Simulation summary

| Crystal | System | Theory | Remark | Result |
|---|---|---|---|---|
| SiH₃ adsorbed on W(110) | 1.14 nm² cell | r2SCAN+rVV10//rev-vdW-DF2 | lies above a mixture of thinner and denser layers in rev-vdW-DF2 | ΔEf per adsorbate at 1.8 nm^-2 vs. SiH₄(g) and H₂(g), mean -2.79 eV; ΔEf per adsorbate at 2.6 nm^-2 vs. SiH₄(g) and H₂(g), mean -2.76 eV |
| an adlayer of atomic H on Co(0001) | 0.85 nm² cell | rev-vdW-DF2 | not checked against measurements | mean reaction energy per adsorbate for forming the adlayer from H₂(g), at 1.2 nm⁻² -0.55 eV; mean reaction energy per adsorbate for forming the adlayer from H₂(g), at 4.7 nm⁻² -0.54 eV; mean reaction energy per adsorbate for forming the adlayer from H₂(g), at 7.1 nm⁻² -0.54 eV; mean reaction energy per adsorbate for forming the adlayer from H₂(g), at 9.4 nm⁻² -0.53 eV; mean reaction energy per adsorbate for forming the adlayer from H₂(g), at 11.8 nm⁻² -0.51 eV; mean reaction energy per adsorbate for forming the adlayer from H₂(g), at 14.1 nm⁻² -0.49 eV |
| NH₂ adsorbed on Cu(111) | 0.9 nm² cell | optB88-vdW//rev-vdW-DF2 | a forced packing, past saturation | ΔEf per adsorbate at 14.4 nm^-2 vs. NH₃(g) and H₂(g), mean 0.81 eV |
| Co-covered CoSi₂(111) surface with Si termination (atomic Co adlayer) | 1.12 nm² cell | rev-vdW-DF2 | not checked against measurements; the surface itself rearranges | adlayer formation energy per adsorbate at 23.3/nm², with bulk Co as the reference state 0.27 eV |
| CN/γ-TiAl(110) (Al-terminated) | 1.37 nm² cell | r2SCAN+rVV10//rev-vdW-DF2 | not checked against measurements; the surface itself rearranges; lies above a mixture of thinner and denser layers in rev-vdW-DF2; may be far too high, as forms that rebuild the surface were set aside; the slab's lower magnetic state isn't used | ΔEf per adsorbate at θ = 11.7 nm⁻² (ref. CH₄(g), NH₃(g), H₂(g)) 1.85 eV |
| SiH-covered Si-terminated C49-TiSi₂(021) surface (cell axes a < c < b) | 1.36 nm² cell | rev-vdW-DF2 | not checked against measurements; the surface itself rearranges | ΔEf per adsorbate at 11.1 nm^-2 vs. SiH₄(g) and H₂(g), mean -0.35 eV |
| an adlayer of atomic F on Ir(111) | 1.03 nm² cell | optB88-vdW//rev-vdW-DF2 | - | mean reaction energy per adsorbate for forming the adlayer from F₂(g), at 1.0 nm⁻² -2.50 eV; mean reaction energy per adsorbate for forming the adlayer from F₂(g), at 3.9 nm⁻² -2.49 eV; mean reaction energy per adsorbate for forming the adlayer from F₂(g), at 5.8 nm⁻² -2.47 eV; mean reaction energy per adsorbate for forming the adlayer from F₂(g), at 7.8 nm⁻² -2.47 eV; mean reaction energy per adsorbate for forming the adlayer from F₂(g), at 9.7 nm⁻² -2.45 eV; mean reaction energy per adsorbate for forming the adlayer from F₂(g), at 11.6 nm⁻² -2.44 eV |
| Br-covered TaSi₂(101̄2) surface with Si termination (atomic Br adlayer) | 1.53 nm² cell | r2SCAN+rVV10//rev-vdW-DF2 | not checked against measurements; the surface itself rearranges; at best metastable in rev-vdW-DF2; may be far too high, as forms that rebuild the surface were set aside | mean reaction energy per adsorbate for forming the adlayer from Br₂(g), at 11.8 nm⁻² -1.16 eV |
| CN adsorbed on Mo(111) | 1.2 nm² cell | rev-vdW-DF2 | the surface itself rearranges | ΔEf per adsorbate at θ = 11.6 nm⁻² (ref. CH₄(g), NH₃(g), H₂(g)) 1.58 eV; ΔEf per adsorbate at θ = 15.0 nm⁻² (ref. CH₄(g), NH₃(g), H₂(g)) 1.90 eV |
| an adlayer of atomic F on Si-terminated hexagonal MoSi2(10-11) | 1.07 nm² cell | RPBE//rev-vdW-DF2 | not checked against measurements; the surface itself rearranges | mean reaction energy per adsorbate for forming the adlayer from F₂(g), at 3.7 nm⁻² -3.68 eV; mean reaction energy per adsorbate for forming the adlayer from F₂(g), at 7.5 nm⁻² -3.69 eV; mean reaction energy per adsorbate for forming the adlayer from F₂(g), at 11.2 nm⁻² -3.69 eV |
| adsorbed layer of atomic fluorine on NiSi(010) (Ni/Si-terminated, cell axes b < a < c) | 1.16 nm² cell | RPBE//rev-vdW-DF2 | not checked against measurements | mean reaction energy per adsorbate for forming the adlayer from F₂(g), at 0.9 nm⁻² -4.01 eV; mean reaction energy per adsorbate for forming the adlayer from F₂(g), at 3.5 nm⁻² -3.99 eV; mean reaction energy per adsorbate for forming the adlayer from F₂(g), at 6.9 nm⁻² -3.95 eV |
| an adlayer of Cp on Al/Sc-terminated Al3Sc(111) | 2.03 nm² cell | optB88-vdW//rev-vdW-DF2 | not checked against measurements | ΔEf per adsorbate at 0.5 nm^-2 vs. CH₄(g) and H₂(g), mean 4.32 eV; ΔEf per adsorbate at 1.0 nm^-2 vs. CH₄(g) and H₂(g), mean 4.35 eV; ΔEf per adsorbate at 1.5 nm^-2 vs. CH₄(g) and H₂(g), mean 4.39 eV; ΔEf per adsorbate at 2.0 nm^-2 vs. CH₄(g) and H₂(g), mean 4.43 eV; ΔEf per adsorbate at 2.5 nm^-2 vs. CH₄(g) and H₂(g), mean 4.49 eV |
| SiH adsorbed on Pt(111) | 1.29 nm² cell | optB88-vdW//rev-vdW-DF2 | - | ΔEf per adsorbate at 0.8 nm^-2 vs. SiH₄(g) and H₂(g), mean -2.16 eV; ΔEf per adsorbate at 2.3 nm^-2 vs. SiH₄(g) and H₂(g), mean -2.08 eV; ΔEf per adsorbate at 4.7 nm^-2 vs. SiH₄(g) and H₂(g), mean -2.04 eV; ΔEf per adsorbate at 5.4 nm^-2 vs. SiH₄(g) and H₂(g), mean -1.98 eV |
| an adlayer of (CH3)3CN on Al-terminated Al3Ta(110) | 1.86 nm² cell | RPBE//rev-vdW-DF2 | not checked against measurements; the surface itself rearranges; at best metastable in rev-vdW-DF2; lies above a mixture of thinner and denser layers in rev-vdW-DF2; may be far too high, as forms that rebuild the surface were set aside | ΔEf per adsorbate at θ = 4.8 nm⁻² (ref. CH₄(g), NH₃(g), H₂(g)) 5.58 eV |
| an adlayer of Me-amd on Al-terminated RuAl(100) | 1.61 nm² cell, Me-amd: N,N'-dimethylacetamidinate | RPBE//rev-vdW-DF2 | not checked against measurements; at best metastable in rev-vdW-DF2; a forced packing, past saturation | ΔEf per adsorbate at θ = 5.0 nm⁻² (ref. CH₄(g), NH₃(g), H₂(g)) 6.21 eV |
| Al-terminated θ-CuAl₂(001) with an adlayer of C atoms | 1.46 nm² cell | optB88-vdW//rev-vdW-DF2 | not checked against measurements; the surface itself rearranges | ΔEf per adsorbate at 8.2 nm^-2 vs. CH₄(g) and H₂(g), mean 1.68 eV; ΔEf per adsorbate at 10.9 nm^-2 vs. CH₄(g) and H₂(g), mean 1.73 eV |